When ordered Mg0.5Cd0.25Zn0.25O (P3m1, trigonal) (P3m1 ordering, 20% unlike pairs) is calculated with PBE+D3(BJ) (remark: doubtful: it includes the strain energy of another functional's geometry), the ΔE relative to the P3m1 ordered structure (40% unlike pairs) is 8.494 meV/atom.

When ordered Ga0.5In0.25Al0.25P (P3m1, trigonal) (P3m1 ordering, 10% unlike pairs) is calculated with DFT (LDA) (remark: doubtful: it includes the strain energy of another functional's geometry), the ΔE relative to the P3m1 ordered structure (40% unlike pairs) is -1.288 meV/atom.

When ordered In0.5Ga0.25Al0.25N (P3m1, trigonal) (P3m1 ordering, 30% unlike pairs) is calculated with DFT-PBE, the ΔE relative to the P3m1 ordered structure (40% unlike pairs) is 1.900 meV/atom.

When ordered Hg0.5Mg0.25Zn0.25S (P3m1, trigonal) (P3m1 ordering, 20% unlike pairs) is calculated with PET-MAD-S 1.6+D3(BJ) (machine-learned potential), the ΔE relative to the P3m1 ordered structure (40% unlike pairs) is 0.786 meV/atom.

We ran Stillinger-Weber (force field) on Cd4SSe2Te (P3m1) (P3m1 order with 10% unlike pairs) and found that its ΔE relative to the P3m1 ordered structure (40% unlike pairs) is -0.035 meV/atom.

When ordered In0.5Al0.5YN2 (P3m1, trigonal) (P3m1 ordering, 10% unlike pairs) is calculated with HSEsol (remark: doubtful: it includes the strain energy of another functional's geometry), the ΔE relative to the P3m1 ordered structure (40% unlike pairs) is -10.45 meV/atom.

We ran PET-OMAD-S (machine-learned potential) on TaNb2WC2 (P3m1) (P3m1 order with 20% unlike pairs) and found that its ΔE relative to the P3m1 ordered structure (40% unlike pairs) is 1.119 meV/atom.